Simulation summary

r²SCAN+rVV10 gives WCl5 adsorbed on a full inhibitor layer of acetic acid (bound by AcOH → C2H3O2* + ½ H2; 7.4 per nm²) on W (110), bare (1.48 nm² cell) (remark: the adsorbed precursor is ionized, so this holds only at about one per cell) a nearest-neighbor distance from the molecule's Cl to inhibitor H of 2.68 angstrom, a Δz of the precursor's W from the undisturbed layer's top heavy atom, positive above it of 3.5 angstrom and a total Bader charge of the adsorbed molecule of -0.65 e. r²SCAN+rVV10 predicts that the etch step *GaF2 + HCl(g) → *GaF2-Cl + H (on 1 N) (HCl splitting its H-Cl bond) on GaN(0001), with three F for every four top Ga atoms (1.05 nm² cell) (remark: other bonds change too; the polar slab has an unscreened field) has a zero-point correction to ΔE_r, infinitely separated reactants to product of 0.16 eV. transition-state theory on HSE06-D3(BJ)//r²SCAN+rVV10 predicts that p-toluidine adsorbed on methyl-functionalized amorphous SiO₂ (model of SiOCH) with 2.8 Si-CH₃/nm² and 1.4 OH/nm² (1.45 nm² cell) (remark: not checked against measurements; one patch of a glass that a learned potential made; the slab may have a lower form) has an Arrhenius desorption activation energy of the intact molecule at 250 °C of 1.05 eV, a log10 of the rate coefficient for molecular desorption in s⁻¹ at 150 °C of 5.9, a log10 of the rate coefficient for molecular desorption in s⁻¹ at 250 °C of 8.3, a log10 of the rate coefficient for molecular desorption in s⁻¹ at 350 °C of 9.9 and a log10 of the rate coefficient for molecular desorption in s⁻¹ at 450 °C of 11.0. r²SCAN+rVV10 predicts that wurtzite AlN with 16.7% Zn and 16.7% Si on the cation sublattice (stress-free, one quasi-random Al32Zn8Si8N48 cell, lowest unconstrained path found for polarization reversal in 48 formula units) (remark: not checked against measurements) has a polarisation switching barrier of 92.9 meV per formula unit. PBEsol on r²SCAN geometries predicts that the mean line of the regular O atoms 3 to 5.5 Å from the metal in the amorphous HfO2 in a stack of a-HfO₂ between tungsten (110) contacts (remark: one small model of the interface; the stack has a lower, rebuilt form) has a standard deviation of per-atom O 1s shifts in the initial-state approximation of 0.29 eV. CCSD(T)//ωB97X-D3(BJ) gives the gas-phase dissociative electron attachment e⁻ + SiH2(iPr) → SiH(iPr)⁻ + H (remark: not checked against measurements) a reaction threshold energy from thermochemistry at 0 K of 2.00 eV. r²SCAN-D4/SMD//B3LYP-D4 with no outer waters gives the aqueous conversion of [Ni(C5H7NO4)(H2O)3] (octahedral, triplet, ligand bound by 1 amine N and 2 carboxyl O) to [Ni(C5H7NO4)(H2O)4] (octahedral, triplet, ligand bound by 1 amine N and 1 carboxyl O) (balanced by liquid water; ligand, in any protonation state: L-glutamate) (remark: not checked against measurements) a standard Gibbs free energy change at 25 °C of 25.8 kJ mol⁻¹. r²SCAN+rVV10 gives the etch step (*Ge)(*GeH)2GeH + H2O(g) → (*Ge)(*GeH)2Ge(OH) + H2(g) (H2O replacing H) on Ge(110), with one H on each top Ge atom (1.36 nm² cell) a ΔZPE‡ (relative to the adsorbed state) of -0.10 eV, a ΔZPE (separated reactants → TS) of -0.07 eV, a zero-point energy correction to the adsorption energy prior to reaction of 0.03 eV and a zero-point vibrational energy (ZPVE) correction to the reaction energy, with reactants and products at infinite separation of -0.15 eV. PBEsol on r²SCAN geometries gives vacancy-assisted Al migration in titanium(III) nitride [No. 225] (on Ti's site, paired with a vacancy of Ti, rich limits set by the pure elements or spontaneous vacancies, ignoring other compounds) (remark: the same calculation in r2SCAN missed its lab check; diffusion in real samples may be far faster) a Q with thermal equilibrium vacancies (Ti-rich limit) of 6.36 eV and a Q with thermal equilibrium vacancies (N-rich limit) of 3.82 eV. r²SCAN ΔSCF on r²SCAN+rVV10 geometries predicts that a surface Si atom (bonded to 3 Si, and to C of the adsorbate; 0.4 Å below the adsorbate-free surface's top heavy atom) beside intact adsorbed EtCOOH on bare (100)-oriented silicon surface with asymmetric dimers in a primitive (2×2) pattern (coverage 0.85 per nm²) has a Si 2p3/2 BE (vs. E_vac of the adsorbate-free surface, one-point calibration to experiment) of 104.12 eV, a Si 2p3/2 chemical shift referenced to the substrate's own Si 2p3/2 line of -0.13 eV, a Si 2p3/2 BE shift from the substrate line (initial-state part only) of -0.20 eV and a Si 2p3/2 core-level shift from the substrate line (final-state part only) of 0.07 eV. r²SCAN+rVV10 gives one K atom on free-standing monolayer 1H-MoS2 with one S vacancy in the upper face (at the transition state for passing through) a deformation energy of the sheet of 7.02 eV. r²SCAN ΔSCF on r²SCAN+rVV10 geometries gives a C atom (bonded to 2 C and N) of intact adsorbed aniline on fluorinated monoclinic HfO₂(1̄11) with a surface F density of 18.3 × 10¹⁴ cm⁻² (coverage 0.76 per nm²) (remark: its lab check passed, but had no case like this; the surface is metastable, as it has a lower form; a bond of the surface opens) a C 1s BE (vs. E_vac of the adsorbate-free surface, one-point calibration to experiment) of 292.14 eV.